Calculated properties

optB88-vdW//rev-vdW-DF2 predicts that the reaction Ni(EtCp)2* + O* → Ni(EtCp)* + cyclo[C(CH2CH3)(O)CHCHCHCH]* on Ni(111) (remark: this method puts whole depositions too far uphill) has a reaction energy (each species adsorbed separately) of -0.77 eV.
r2SCAN on HSE06 geometries predicts that a nearest-neighbor N_O–F_O pair in ordered Hf0.5Zr0.5O2 (No. 7) (polar orthorhombic phase, Hf and Zr in alternate (001) planes, charge +1, spin 1/2, on the O site with 1 Hf and 2 Zr at a mean 2.11 Å and the O site with 2 Hf and 1 Zr at a mean 2.11 Å, about C1 symmetry, nucleus: O with 2 Hf at 2.14 to 2.23 Å and 2 Zr at 2.14 to 2.26 Å, 2.79 Å from the atom with the most spin) (remark: this charge is never the stable one; in a test radical the isotropic part was over 25% off the all-electron value) has an isotropic ¹⁷O hyperfine coupling a of -11.9 MHz and an axial ¹⁷O hyperfine coupling b (A∥ = a + 2b) of -4.53 MHz.
rev-vdW-DF2//r2SCAN+rVV10 predicts that the reaction O-Sn(NMe2)3* + O3 → O-Sn(NMe2)2(NMeCH2-OOOH)* (oxidant's insertion; following O-H* + Sn(NMe2)4 → O-Sn(NMe2)3* + HNMe2; the grafted Sn is bonded to one O and one OH of the surface) on hydroxylated rutile SnO2(110), with 4.7 terminal OH and 4.7 bridging OH per nm² (1.29 nm² cell) (remark: not checked against measurements; an electron probably moves on adsorption; its electronic state is in doubt; sensitive to the slab's thickness; the starting surface has a lower form; the surface has already gained unpaired spins) has an adsorption energy before reaction (negative if bound) of -0.81 eV.
PBEsol on HSE06 geometries gives Ca on Al's site next to Ge on Al's site in wurtzite AlN (P63mc) (charge +1, spin 1/2, about C1 symmetry, nucleus: Al with 4 N at 1.86 to 1.94 Å, 1.94 Å from the atom with the most spin) (remark: the isotropic part lacks core polarization) an isotropic ²⁷Al hyperfine coupling a of -15.5 MHz and an axial ²⁷Al hyperfine coupling b (A∥ = a + 2b) of 0.67 MHz.
rev-vdW-DF2//r2SCAN+rVV10 predicts that NH2 adsorbed on GaAs(100)-(2×2), ending in As dimers with one H each (coverage 0.78 per nm², intact) (remark: not checked against measurements; a self-trapped state could be lower; the gap nearly closes, so it's sensitive to the cell and method; at best metastable, as a reacted form is lower in r2SCAN+rVV10) has an adsorption energy (negative if bound) of -1.45 eV.
r2SCAN+rVV10//rev-vdW-DF2 predicts that the reaction Ir(CH2CHCH2)(CO)3* → Ir(CO)3* + CH2CHCH2* on Ir(111) precovered with 3.1 CH2CHCH2 per nm² (1.61 nm² cell) (remark: the same calculation in rev-vdW-DF2 missed its lab check on clean surfaces' barriers; the barrier may be far too high, as the path may not begin at the reactant's lowest pose; the clean surface was searched harder than the layer) has an energy of the transition state less that on the clean surface, both relative to the gas of 1.13 eV.
HSE06 (relaxed in HSE06) predicts that O_i in a-In-Ga-Zn-O (In:Ga:Zn = 1:4:1) (where, in charge state 0, a peroxide bond joins an O lying 1.94 Å from Ga and 2.22 Å from In to an O lying 1.93 and 2.27 Å from two Ga atoms) (remark: a learned potential made the glass; not checked against measurements, and a related check on crystals missed; one site in one model; a lower form of another sort isn't counted) has an effective correlation energy U of -0.58 eV.
PBEsol on HSE06 geometries predicts that a nearest-neighbor Zn_Ga–Cd_Ga pair in wurtzite gallium mononitride (No. 186) (charge 0, spin 1, about C1 symmetry, nucleus: Ga with 4 N at 1.90 to 1.95 Å, 3.36 Å from the atom with the most spin) (remark: the isotropic part lacks core polarization) has an isotropic ⁶⁹Ga hyperfine coupling a of -22.8 MHz and an axial ⁶⁹Ga hyperfine coupling b (A∥ = a + 2b) of 0.31 MHz.
PBEsol on r2SCAN geometries predicts that Pd diffusing by the vacancy mechanism in cubic columbium carbide (NbC) (No. 225) (substituting for C, as a complex with a vacant C site) (remark: not checked against measurements; the ideal crystal is unstable in this method; activation energies built on it missed their lab check) has a migration barrier (in all three dimensions) of 3.00 eV and a top of the highest hop in which the guest moves (above the lowest guest-vacancy pair) of 2.56 eV.
r2SCAN+rVV10 predicts that wz-AlN:Li,Hf with 2.08% Li and 4.17% Hf as percentages of all cation sites (cell relaxed to zero stress, single Al45Hf2LiN48 SQS, all units switched together via the layered hexagonal phase) (remark: not checked against measurements) has a switching barrier of 181.7 meV per formula unit, an energy of the reversed state relative to the start, with the dopants left in place of -2.0 meV per formula unit and a spontaneous polarization (half the charge switched along c) of 131.2 μC/cm².
PBEsol on HSE06 geometries gives a nearest-neighbor O_N–C_N pair in zinc-blende boron nitride (charge +1, spin 1/2, about C1 symmetry, nucleus: C with 4 B at 1.53 to 1.72 Å, part of the defect and with the most spin) an isotropic ¹³C hyperfine coupling a of 9.99 MHz, an axial ¹³C hyperfine coupling b (A∥ = a + 2b) of 28.6 MHz and a net spin on the atom (in its Voronoi cell) of 0.247 electrons.
r2SCAN with HSE06 band edges gives Bi on Al's site in Al7BN8 (Cm) (an ordered alloy, on the 4b site with 4 N neighbours at a mean 1.88 Å) a zero phonon line (electron capture at charge +1) of 2.97 eV, a relaxation energy (electron capture at charge +1) of 0.74 eV, a mean phonon energy (electron capture at charge +1) of 89 meV, a lower bound on the Huang Rhys factor (electron capture at charge +1) of 8.2, a classical barrier to nonradiative capture (electron capture at charge +1) of 1.69 eV and an emission width at 300 K (electron capture at charge +1) of 0.62 eV.
PBE0-D3(BJ)//ωB97X-D3(BJ) predicts that the abstraction (EtCp)Rh(CO)2 + CH3 → Rh(cyclo[C(CHCH3)CHCHCHCH])(CO)2 + CH4 in the gas phase (remark: the same calculation in ωB97M-V missed its lab check on transition metals' reaction enthalpies) has a reaction enthalpy at 298 K of -76.1 kJ/mol.
HSE06-D3(BJ)//r2SCAN+rVV10 predicts that the etch step (*Si)SiCl3 + HCl(g) → *SiH + SiCl4(g) (HCl breaking the last Si-Si back bond; once the site has reacted with 2 HCl) on Cl-terminated Si0.5Ge0.5(100)-(2×1) with one Cl per dimer atom (Si site with initial bond lengths Si–Cl 2.04, 2.04, 2.04 Å and Si–Si 2.38 Å, 2.38 Å bond cleaved, 1.22 nm² cell) (remark: r2SCAN+rVV10 missed its lab check on barriers; a higher saddle may lie on the way; a lower path may exist; includes the strain of a crowded layer; may include the relief of strain in an etched pit; one random arrangement of the alloy) has a reverse barrier (from the adsorbed products) of 3.36 eV.
binary-encounter-Bethe (BEB) theory on G0W0 levels//ωB97X-D3(BJ) predicts that gaseous Pt(PF3) (name: (trifluorophosphine)platinum) (remark: not checked against measurements) has a total electron-impact ionization cross section at 70 eV of 13.5 Å², a total electron-impact ionization cross section at 100 eV of 13.6 Å², a total electron-impact ionization cross section at 200 eV of 11.5 Å², a total electron-impact ionization cross section at 500 eV of 7.18 Å² and a total electron-impact ionization cross section at 1000 eV of 4.47 Å².
PBEsol gives an isolated Bi adatom on Zn(0001) (remark: the same calculation in r2SCAN+rVV10 missed its lab check on barriers) a hopping diffusion barrier in the easiest direction of 0.100 eV.
LAK on r2SCAN geometries predicts that an O atom (bonded to 2 In and 1 Ga at 1.84 to 2.16 Å) in non-crystalline In–Ga–Zn oxide with [In]:[Ga]:[Zn] = 2:3:1 (defect-free quenched configuration #8) (remark: such values missed their lab check; a learned potential made the glass) has a quadrupole coupling C_Q of ¹⁷O of 4.15 MHz.
HISS gives a near-interface Si vacancy at nitrided SiO2 on the polar faces of 4H-SiC (1.3 Å into the 4H-SiC from interface 2, the C face, (000-1), of 4H-SiC against nitrided SiO2, at a site bonded to 2 C + 2 N, Fermi level at the VBM of 4H-SiC, against Si) (remark: one site in one model; the defect moves or rebonds away from this site; includes a wider rearrangement of the stack; not converged with the cell's size; not checked against measurements) a formation energy (charge +2) of 1.38 eV and a formation energy (charge +1) of 3.24 eV.
RPBE on r2SCAN geometries predicts that Nb_i in hexagonal titanium diboride (TiB2) (No. 191) (remark: not checked against measurements; may not be converged with the cell's size; it pushes an atom of Ti off its site) has a solution energy (against bulk Nb) of 11.27 eV.
binary-encounter-Bethe (BEB) theory on G0W0 levels//ωB97X-D3(BJ) predicts that gaseous AlH(NEt2) (name: (diethylamido)hydridoaluminium) (remark: this method missed its lab check) has a peak total electron-impact ionization cross section of 18.3 Å².
r2SCAN+rVV10 gives cubic zinc-blende Al0.75Sc0.25N with 8.33% of the cations substituted by Ca and 8.33% by Zr (zero external stress, random alloy modelled by one Al28Sc12Zr4Ca4N48 SQS) (remark: not checked against measurements) an energy relative to the wurtzite phase of 126.9 meV per formula unit.
CCSD(T)//ωB97X-D3(BJ) predicts that the gas-phase dissociative electron attachment e⁻ + SbCl2(OSiMe3) → SbCl2 + OSiMe3⁻ (remark: not checked against measurements) has a thermochemical threshold energy at 0 K of 0.96 eV.
binary-encounter-Bethe (BEB) theory on G0W0 levels//ωB97X-D3(BJ) predicts that gaseous Zr(NH2)4 (name: tetraamidozirconium) (remark: not checked against measurements) has an electron-impact ionization rate coefficient (Maxwellian electrons, kT = 2 eV) of 7.4e-16 m³/s, an electron-impact ionization rate coefficient (Maxwellian electrons, kT = 3 eV) of 5.1e-15 m³/s, an electron-impact ionization rate coefficient (Maxwellian electrons, kT = 5 eV) of 2.8e-14 m³/s and an electron-impact ionization rate coefficient (Maxwellian electrons, kT = 10 eV) of 1.3e-13 m³/s.
r²SCAN gives S_i in cubic tungsten mononitride (WN) (No. 221) (lowest-energy site, S kicks out N and occupies its site, S coordinated by 4 W and 8 N, host N displaced off-lattice, S referenced to H2S with H2 as by-product) (remark: not checked against measurements; the lowest interstitial has a host atom off its site, which may take a high barrier to reach; in the undisturbed crystal it would dissolve less, bind to vacancies more strongly and perhaps move faster) a solution energy (without zero-point energy) of 3.02 eV and a solution energy (with zero-point energy) of 2.96 eV.
r2SCAN+rVV10 predicts that the reaction Si-Si + H2S → Si-SH + H-Si of one molecule with one Si-Si bond in hydrogenated a-Si containing 10 atomic percent hydrogen (represented by H12Si108) (attack on Si with 4 Si neighbours at one 2.39 Å bond chosen for a low-lying transition state, the departing Si having 4 Si neighbours at 94°, 120° and 124° to the bond) (remark: barely checked against measurements; a learned potential made the glass; other bonds change too; probably about 0.2 eV too low, to judge by coupled cluster on molecules) has an activation barrier (from the molecule's lowest state beside the bond) of 0.79 eV.
HISS gives a regular Si-Ge bond near the interface of SiO2 on Ge(001) (0.2 Å into the amorphous SiO2 from interface 2, total charge 0, reaction: Si-Ge + HF → Si-F + H-Ge) (remark: one path at one site in one model; an end point may not be fully relaxed; more than one step, with one saddle converged; the path dips below its start; not checked against measurements) a forward barrier of 1.63 eV.
ωB97X-D3(BJ) predicts that the gas-phase reaction Mo(MeCp)(CO)(NO) + SiH3NHSiH3 → MoH(N(SiH3)2)(MeCp)(CO)(NO) (second reactant: a molecular model of an imide bridge; surface modeled: silicon nitride) (remark: the path may end in a higher isomer of the product) has a H-N distance (broken bond, in the product) of 3.57 Å, a H-N Mayer bond order (broken bond, in the product) of 0.00, a Mo-H distance (new bond in the product) of 1.69 Å, a Mo-H Mayer bond order (new bond in the product) of 0.76, a Mo-N distance (new bond in the product) of 2.11 Å and a Mo-N Mayer bond order (new bond in the product) of 0.72.
RPBE//rev-vdW-DF2 gives the reaction SiH3Cl* → SiH3* + Cl* on Si-terminated CoSi2(111) precovered with 0.7 iPr-dad per nm² (1.49 nm² cell, iPr-dad: 1,4-diisopropyl-1,4-diazabutadiene) (remark: the reactant is unbound in this method, so this means little) an activation barrier from the adsorbed reactant of 1.06 eV.
HSE06 on r2SCAN geometries predicts that an O vacancy with two H 2.4 and 2.7 Å away (charge +1; as H2; the missing O was bonded to 1 In, 1 Ga and 1 Zn; the metals nearest to the vacant site are Ga at 2.0 Å, Zn at 2.0 Å, In at 2.9 Å, Ga at 3.1 Å and Ga at 3.2 Å) in non-crystalline In–Ga–Zn oxide with [In]:[Ga]:[Zn] = 1:2:1 (remark: not checked against measurements; a learned potential made the glass; this form is never the stable one in HSE06) has a standard deviation of the whole ESR pattern from In, Ga and H hyperfine splittings of 85.0 mT, a standard deviation of the whole ESR pattern from In, Ga and H hyperfine splittings (without the nucleus that adds most) of 11.7 mT and a participation ratio of the spin (as a share of a cell of about 170 atoms) of 0.028.
rev-vdW-DF2 gives an ordered monolayer of the amine C10H6F17N (R-NH2 → RNH2*, R = 1H,1H,2H,2H-perfluorodecyl) on bare tetragonal SrTiO3(001), SrO-ended (2.2 × 10¹⁴ molecules/cm², 2 per cell) (remark: this kind of calculation missed its lab check) a monolayer thickness (from the uncoated surface's top atom to the molecules', not counting H) of 10.1 Å.
rev-vdW-DF2 gives SiH(CH3)3* → Si(CH3)3* + H* on Ru(0001) precovered with 5.9 CH3/nm² (lateral cell area: 1.02 nm²) a Si-H distance in the transition state (breaking bond) of 1.66 Å, a magnitude of the transition state's imaginary frequency (rigid slab) of 77 cm-1, a net Bader charge on the adsorbate in the transition state of 0.00 e and a zero-point correction to the forward barrier of 0.01 eV.
LAK on r2SCAN geometries predicts that a Ga atom (bonded to 4 O; 3.15 Å from the defect) at interstitial H (charge +1; as a hydroxyl; nearest metals Ga at 2.4 Å, Ga at 2.5 Å, Ga at 2.6 Å, In at 2.8 Å and Ga at 2.8 Å) in amorphous In-Ga oxide (In:Ga = 1:5) (remark: such values missed their lab check; a learned potential made the glass) has a quadrupole coupling C_Q of ⁷¹Ga of -19.4 MHz.